First-principles data

formula	symmetry	system	method	remark	result
USi2	I41/amd	(100) surface, 5.8 Å film	HSE	-	computed VBM–CBM gap 0.00 eV
Cs2AgCoI4Cl2	No. 12	-	GGA-PBEsol	-	mean atomic volume 34.4 A^3/atom
Ca3YZr2N6	No. 12	(010)-oriented surface, film thickness 5.0 Å	GGA-PBEsol	-	N(E) within ~0.2 eV of EF 0.581 states/eV per atom
RhPS	P213	-	r²SCAN	-	energy at which optical absorption first reaches 10 per micrometre 2.064 eV; 589 nm reflectivity 50.71 %; refractive index at 589 nm 5.864; refractive index at 193 nm 1.702; 193 nm extinction coefficient 2.273
CsNiAs	No. 2	-	PET-OMat-S (machine-learned potential)	-	mean atomic volume 31.0 A^3/atom
CaScHf2N4	Imma	neutral Hf vacancy (site 2 of 2), 32-atom cell	BEEF-vdW	-	N(E) within ~0.4 eV of EF 0.121 states/eV per atom
Ta5Cr	No. 65	-	r²SCAN	-	computed VBM–CBM gap 0.00 eV
GdCd3	No. 194	(0001)-oriented surface, film thickness 7.4 Å	r²SCAN	doubtful: it includes the strain energy of another functional's geometry	specific surface energy 0.86 J/m^2